## cubic Laves phase Fe<sub>2</sub>Lu
OFR2 results
formation energy: -0.14 eV/atom